Computed values

DFT (r2SCAN) gives amorphous Si42B37Al21 oxynitride with 47% N (remark: a learned potential made the glass) a static relative permittivity ε$_r$ of 6.026.